Q: What does rev-vdW-DF2 give for AlH(CH₃)Cl on Al-terminated Ni₂Al₃(101̄1)?
A: The shortest bond from adsorbate Al to surface Al is 2.54 Å, the minimum adsorbate–surface Cl–Al distance is 2.40 Å, the minimum adsorbate–surface H–Al distance is 1.74 Å, the r(Al–C) within the adsorbate is 1.96 Å, the r(C–H) within the adsorbate is 1.10 Å and the r(Al–Cl) within the adsorbate is 2.37 Å.

Q: What does rev-vdW-DF2 give for AlH(CH₃)₂ on Al-terminated NiAl(100) (remark: some starts fell apart, so it may be short-lived)?
A: The shortest bond from adsorbate Al to surface Al is 2.74 Å, the minimum adsorbate–surface C–Al distance is 2.13 Å, the minimum adsorbate–surface H–Al distance is 1.69 Å, the longest Al–C bond in the adsorbed species is 2.25 Å and the r(Al–H) within the adsorbate is 1.82 Å.